When Sc substituting for Zr in Zr2MoB6 in P6/mmm (1 in 12) is calculated with HSE, the DOS within ~0.4 eV of E$_F$ is 0.282 states/eV per atom.
We ran r²SCAN on YRhGa in Pnma and found that its DOS within ~0.4 eV of E$_F$ is 0.560 states/eV per atom.
When a neutral Co-site vacancy in Cu$_2$Co$_2$MoTi$_3$ in P4mm (32-atom host supercell) is calculated with GGA-PBEsol, the DOS within ~0.4 eV of E$_F$ is 0.748 states/eV per atom.
We ran r²SCAN on Re at the Sc position in B1 scandium monoselenide (6.25% Re doping) and found that its DOS within ~0.4 eV of E$_F$ is 0.559 states/eV per atom.
When Hf at the Zr position (next to 12 Zn and 4 Zr) in Zn$_8$Zr$_3$Sc in P3m1 (substituted fraction x = 1/9) is calculated with r²SCAN, the DOS within ~0.4 eV of E$_F$ is 0.866 states/eV per atom.
When Ir at the Nb position (site 2 of 2) in niobium diselenide in P6$_3$/mmc (substituted fraction x = 1/12) is calculated with r²SCAN+D3(BJ)-ATM, the DOS within ~0.4 eV of E$_F$ is 0.585 states/eV per atom.
When Al at the Si position (next to 3 Ge, 2 Si and 5 W) in W$_4$Ge$_3$Si$_5$ in Amm2 (5% Al doping) is calculated with GGA-PBEsol, the DOS within ~0.4 eV of E$_F$ is 0.208 states/eV per atom.
We ran r²SCAN+SOC on Ga at the In position in AlInSc$_2$C in P4/mmm (substituted fraction x = 1/6) and found that its DOS within ~0.4 eV of E$_F$ is 0.232 states/eV per atom.
We ran r²SCAN on Sr3LaNi8 in R3m and found that its DOS within ~0.4 eV of E$_F$ is 0.728 states/eV per atom.
When a neutral Ta-site vacancy (site 1 of 3) in MoTa$_3$Si$_2$C$_6$ in P3m1 (48-atom host supercell) is calculated with HSE, the DOS within ~0.4 eV of E$_F$ is 0.317 states/eV per atom.
When a neutral Pt-on-Mg antisite in Pt$_2$Sc$_3$Mg in Pmc2$_1$ (24-atom host supercell) is calculated with GGA-PBEsol, the DOS within ~0.4 eV of E$_F$ is 0.792 states/eV per atom.
We ran r²SCAN on Pd at the Ru position in Ru$_2$SrGeP in I4mm (substituted fraction x = 1/10) and found that its DOS within ~0.4 eV of E$_F$ is 0.358 states/eV per atom.
We ran BLYP on AlPt$_3$Y$_2$Si$_4$ in P$\bar{4}$m2 and found that its DOS within ~0.4 eV of E$_F$ is 0.290 states/eV per atom.
We ran r²SCAN on Fe at the Si position in Hf$_5$Si$_3$ in P6$_3$/mcm (5.56% Fe doping) and found that its DOS within ~0.4 eV of E$_F$ is 0.497 states/eV per atom, its spin polarization near E$_F$ is -1.98 %, its total magnetic moment per cell is 2.388 μB and its max. atomic spin moment m$_s$ is 2.496 μB.
When Au$_7$Pd in Fm$\bar{3}$m is calculated with r²SCAN+SOC, the DOS within ~0.4 eV of E$_F$ is 0.273 states/eV per atom.
We ran r²SCAN+D3(BJ) on Pd$_4$LaP$_2$ in P4$_2$/mnm and found that its DOS within ~0.4 eV of E$_F$ is 0.592 states/eV per atom.
We ran GGA-PBEsol on WPdP$_2$ in P6$_3$/mmc and found that its DOS within ~0.4 eV of E$_F$ is 0.290 states/eV per atom.
We ran LDA on Al$_4$Pt$_3$Co in R3 and found that its DOS within ~0.4 eV of E$_F$ is 0.540 states/eV per atom.
We ran HSE on Mg substituting for Sc (site 2 of 2) in Sc4ZrPd5 in P4/mmm (25% Mg) and found that its DOS within ~0.4 eV of E$_F$ is 0.538 states/eV per atom.
We ran r²SCAN on Cd at the vanadium position in VNi$_2$AgS$_4$ in P$\bar{4}$2m (substituted fraction x = 1/4) and found that its DOS within ~0.4 eV of E$_F$ is 0.472 states/eV per atom, its spin polarization near E$_F$ is -61.58 %, its total magnetic moment per cell is 11 μB and its max. atomic spin moment m$_s$ is 1.122 μB.
We ran HSE12 on Y at the Sc position in Ni$_4$ScAs$_2$ in P4$_2$/mnm (substituted fraction x = 1/4) and found that its DOS within ~0.4 eV of E$_F$ is 0.434 states/eV per atom.
We ran GGA-PBEsol on SnInAu$_4$Sb$_2$ in I4/mmm and found that its DOS within ~0.4 eV of E$_F$ is 0.468 states/eV per atom.
We ran HSE on Ti substituting for Nb (3-fold site) in NbN in P-62m (1 in 18) and found that its DOS within ~0.4 eV of E$_F$ is 0.075 states/eV per atom.
We ran HISS on CuZrGe in I4/mmm and found that its DOS within ~0.4 eV of E$_F$ is 0.234 states/eV per atom, its G$_{VRH}$ is 93.15 GPa, its isotropic Young's modulus in the Voigt–Reuss–Hill (VRH) scheme is 228.7 GPa, its elastic constant C$_{11}$ is 245.8 GPa, its elastic constant C$_{12}$ is 114.1 GPa and its elastic constant C$_{13}$ is 65.90 GPa.
We ran r²SCAN on Ga$_2$IrZr in Cmcm and found that its DOS within ~0.4 eV of E$_F$ is 0.407 states/eV per atom.
We ran r²SCAN on a neutral Ba-site vacancy in SrBa in P6$_3$/mmc (36-atom host supercell) and found that its DOS within ~0.4 eV of E$_F$ is 1.496 states/eV per atom.
When vanadium at the Mn position in Ni2In-type CoMnGe (substituted fraction x = 1/12) is calculated with r²SCAN, the DOS within ~0.4 eV of E$_F$ is 0.486 states/eV per atom, the spin polarization near E$_F$ is -9.41 %, the total magnetic moment per cell is 48.29 μB and the max. atomic spin moment m$_s$ is 3.649 μB.
When Au at the Co position (10-fold site) in Co$_2$NiGe$_2$ in Pmma (substituted fraction x = 1/12) is calculated with r²SCAN, the DOS within ~0.4 eV of E$_F$ is 0.540 states/eV per atom, the spin polarization near E$_F$ is -8.55 % and the max. atomic spin moment m$_s$ is 0.646 μB.
When a neutral Ag-on-Au antisite (site 4 of 5) in Ag$_3$Au$_{12}$Pd in P4/mmm (32-atom host supercell) is calculated with GGA-PBEsol, the DOS within ~0.4 eV of E$_F$ is 0.311 states/eV per atom.
We ran GGA-PBEsol on Zn at the Fe position in Co$_4$FeZr in F$\bar{4}$3m (substituted fraction x = 1/4) and found that its DOS within ~0.4 eV of E$_F$ is 1.236 states/eV per atom, its spin polarization near E$_F$ is -59.35 %, its total magnetic moment per cell is 25.93 μB and its max. atomic spin moment m$_s$ is 2.809 μB.
We ran BEEF-vdW on Li at the Au position in Ag$_2$Au$_3$Sr in P6/mmm (substituted fraction x = 1/18) and found that its DOS within ~0.4 eV of E$_F$ is 0.375 states/eV per atom.
We ran HSE on a neutral Mg-on-La antisite in PdLaMg in P$\bar{6}$2m (27-atom host supercell) and found that its DOS within ~0.4 eV of E$_F$ is 0.601 states/eV per atom.